## HfNbAu(100) surface in P4/nmm, No. 129, slab thickness = 5.1 Å
r²SCAN results
surface energy: 2.17 J/m2

## US₂O₉ in P1̄, No. 2, neutral Cu interstitial, 24 atoms per supercell
GGA-PBEsol results
largest shift of a host atom: 0.525 Å

## Hf₅C₄N(100) surface in C2/m, No. 12, slab thickness = 4.7 Å
HSE results
work function: 4.34 eV

## BaCu2InSe2S2 in Fmm2
LDA results
remark: doubtful: it includes the strain energy of another functional's geometry
formation energy: -0.74 eV/atom